Calculated properties

Task: estimate the harmonic transition-state theory on optB88-vdW//rev-vdW-DF2 result for the reaction Al(CH3CH(CH2)CH3)(Me-amd)* → Al(Me-amd)* + CH3CH(CH2)CH3* on Al/Cu-terminated η2-CuAl(001) (axes b < c < a) (Me-amd: N,N'-dimethylacetamidinate) (remark: the same calculation in rev-vdW-DF2 missed its lab check on barriers; a much lower path may exist).
Answer: log10 of the forward rate constant in s⁻¹ (200 °C) -1.8, log10 of the forward rate constant in s⁻¹ (300 °C) 1.5, log10 of the forward rate constant in s⁻¹ (400 °C) 3.7 and log10 of the backward rate constant in s⁻¹ (300 °C, per site at unit coverages) 6.1